DFT results

La10MgGa9O30 (P-1, no. 2); r2SCAN meta-GGA; electric field gradient V_zz at Mg: 0.37 ×10²¹ V/m²; Mg quadrupolar asymmetry parameter η_Q: 0.11; modulus of the magnesium nuclear quadrupole coupling e²Qq/h: 1.76 MHz; highest zero-field quadrupole resonance frequency of the Mg nuclei: 0.526 MHz